Formula  Space group  Case  Method  Remark  Result
gaseous [Ga(OiPr)]2  -  -  PBE0-D3(BJ)  -  shortest Ga-O distance (centre to ligand) 2.003 Å; longest Ga-O distance (centre to ligand) 2.029 Å; intrinsic atomic orbital charge on the central Ga 0.36 e; Bader charge on the central Ga 0.71 e; distance between the two central atoms 3.208 Å
monoclinic Ga2O3  C2/m  β-Ga₂O₃ prototype, setting b < c < a, β = 104°, shear in the (100)[010] slip system, other σ_ij = 0  r2SCAN  past the first instability in r2SCAN  shortest Ga-O distance (among the unstrained crystal's neighbours, at the highest stress) 1.83 Å; longest Ga-O distance (among the unstrained crystal's neighbours, at the highest stress) 2.23 Å
gaseous Ga(OH)3⁺  -  doublet, cation of: trihydroxogallium  ωB97X-D3(BJ)  -  shortest Ga-O distance (center to ligand) 1.713 Å; longest Ga-O distance (center to ligand) 1.833 Å; smallest O-Ga-O angle 77 degrees; largest O-Ga-O angle 148 degrees
gaseous Ga(dmamp)3  -  dmamp: 1-dimethylamino-2-methyl-2-propoxo  PBE0-D3(BJ)  -  shortest Ga-O distance (centre to ligand) 1.821 Å; longest Ga-O distance (centre to ligand) 1.842 Å; shortest Ga-N distance (centre to ligand) 2.222 Å; longest Ga-N distance (centre to ligand) 4.373 Å; intrinsic atomic orbital charge on the central Ga 1.04 e; Bader charge on the central Ga 1.92 e